Compound; Symmetry; Case; Theory; Remark; Result
Ge2HfSiO8; No. 47; constrained to the Ge2TiSiO8 lattice; r²SCAN; -; electron band mass 0.57 mₑ
AuRuF6; No. 166; -; HSE; doubtful; directional harmonic mean hole mass ⟨1/mh*⟩⁻¹ 1.940 mₑ